First-principles data

* Ca2SiTeO7 (Imma, #74): HSE calculated smallest valence-to-conduction band separation at the same k-point 4.49 eV, ρ 4.73 g/cc, ΔE vs. competing phases 69 meV/atom
* MgZr4N6 (C2/m, #12), temperature: 300, mass of: Mg, mass: 1.0: Boltzmann equation in r2SCAN, with Mg's mass set to 1 relative coherence contribution to the lattice thermal conductivity at 300 K (BTE, r2SCAN, one element's mass changed) 6.84 %, four-phonon contribution to the total scattering rate of heat-carrying phonons at 300 K with one element's mass modified (BTE, r2SCAN) 11.6 %, Λ50 at 300 K (phonon BTE, r2SCAN, mass of one element changed) 52.5 nm, BTE-calculated LTC along the a axis at 300 K using r2SCAN with one element assigned a different mass 7.90 W m⁻¹ K⁻¹, phonon thermal conductivity along the b axis at T = 300 K from r²SCAN Boltzmann transport calculations with the mass of one atomic species modified 5.92 W m⁻¹ K⁻¹, lattice thermal conductivity along the c axis at 300 K (BTE, r2SCAN, one element's mass modified) 7.75 W m⁻¹ K⁻¹
* Y4NiRh2Pd(11-20) surface (R-3m, #166), spin-paired calculation: GGA-PBEsol work function 3.44 eV
* W7N (I4/mmm, #139): r²SCAN volume 14.6 Å3/atom
* MnCoGa2 (Pnma, #62), double counting: fixed, bands: r2scan, kelvin: 600: r2SCAN+DMFT at 600 K with a fixed double counting, paramagnetic, with an assumed rate for phonons DMFT resistivity at 600 K 212 micro-ohm cm, S (DMFT, 600 K) 4 uV/K
* Au2TlSb (P-6m2, #187): r²SCAN calculated energy gap 0.00 eV
* Na7SrMgPd(110) surface (P4mm, #99): r²SCAN surface energy 0.29 J/m^2
* Ba2ZnTaO6(111) surface (Fm-3m, #225): r2SCAN+rVV10 surface energy 1.17 J/m^2
* Zr6PbTe (Pm-3, #200): r2SCAN+rVV10 E_f -0.34 eV/atom
* MgGa2GeN4 (Pmn2_1, #31): HSE calculated smallest valence-to-conduction band separation at the same k-point 3.63 eV, calculated band gap with SOC 3.63 eV
* Sn16O31 (Fmm2): r²SCAN magnetization M 0.00 μB/atom
* Mn2TaGa (Fm-3m, #225): r²SCAN maximum on-site magnetic moment 3.13 μB, volume magnetization μ0M 1.01 T, abs(P(EF)) 6 %, E(lowest non-FM order) − E(FM) 91 meV per magnetic atom